| Compound | Space group | Functional | Remark | Result |
|---|---|---|---|---|
| Rb2SnClBr5 | I4mm | r2SCAN | - | atomic volume 34 Å3/atom |
| PbVO2 | R-3m | r2SCAN | doubtful: two programs disagree under PBEsol | largest atomic spin magnetic moment 1.753 Bohr magnetons |